Formula & System & Method & Remark & Result \\
\hline
conversion of adsorbed N2H4 and adsorbed chlorine into adsorbed NH2NH and adsorbed HCl on Ru(0001) & - & rev-vdW-DF2 & not checked against measurements & reaction energy (each species adsorbed separately) 1.27 eV \\
bare Mo(110) & reaction SiPh(OMe)3 → SiPh(OMe)2* + OMe* (SiPh(OMe)3 = trimethoxy(phenyl)silane), 1.12 nm² cell & RPBE//r²SCAN+rVV10 & not checked against measurements & reaction energy (from the separated reactants to the adsorbed products, with the surface annealed) -1.62 eV \\